[EV93] RbTlI2 [R3m], Pb on the Tl site, substituted fraction x = 1/7: theoretical widest gap near the Fermi level = 2.526 eV, theoretical gap between filled and empty levels = 0.688 eV
[r2SCAN] La3Ag2Ga4(010) surface [C2/m], t_film = 9.2 Å: surface energy = 1.16 J/m2
[r2SCAN] YSi3 [I4/mmm], Mo on the Y site (site 2 of 2), dopant: Mo, 25% (remark: doubtful: the result may have an error that comes from the set-up or the analysis): mean distance from the doped site to its 12 nearest neighbours = 2.984 Å
[AM05] RhPd5 [P4/mmm]: density of states within about 0.2 eV of the Fermi level = 2.029 states/eV per atom
[SCAN] Rh2Ni2AsP [P4mm], Cu substituting for Rh (next to 1 P), 1 in 8: density of states within about 0.4 eV of the Fermi level = 0.367 states/eV per atom
[HSE12] LaTl5Te4 [C2/m], (110) surface, 8.9 Å film: theoretical band gap = 1.84 eV
[r2SCAN] ordered Hf3.5Ti0.5Mo3 [Pm]: density of states within about 0.4 eV of the Fermi level = 1.111 states/eV per atom, energy of mixing from Ti4Mo3 and Hf4Mo3 in the R-3m structure = 6.188 meV/atom
[PET-MAD-S 1.6 (machine-learned potential)] Y4SbAsSe2 [P2/m], neutral Y monovacancy (next to 2 As, 1 Sb and 3 Se), 32-atom simulation cell, with respect to the elemental phases: defect formation energy = 2.19 eV
[r2SCAN+SOC] Y5ZrSb6 [C2/m]: density of states within about 0.4 eV of the Fermi level = 0.277 states/eV per atom
[PBEsol] TaNb2W2Mo(100) surface [Cmmm], t_film = 9.6 Å: surface energy = 3.62 J/m2
[EAM (force field)] TiTaCo2Al2Ni2 [Cm] (remark: doubtful: it relaxed to a cell whose proportions differ from the given one's by over 8%): bulk modulus = 130 GPa
[r2SCAN+rVV10] NiAuIn4 [P4/mmm]: energy of formation = -0.25 eV/atom
[r2SCAN] Sr3NiPbO6 [R-3c]: largest spin moment on one atom = 1.628 μB
[r2SCAN] ScHf4In5 [P4/mmm], neutral Hf antisite on the In site (site 3 of 3), 40-atom supercell: mean outward shift of the defect site's first shell of neighbours = -0.023 Å, largest shift of a host atom = 0.036 Å
[HISS] K2OsO2Cl4(101) surface [I4/mmm], t_film = 5.4 Å: theoretical smallest direct gap = 4.200 eV
[PBEsol] NbIr2Cu, (100)-oriented film, ~8 Å thick ({110} of the parent tetragonal lattice): lattice constant a = 3.939 Å, lattice constant b = 7.338 Å, mean distance to the nearest neighbour = 2.625 Å, height between the outermost atoms = 5.957 Å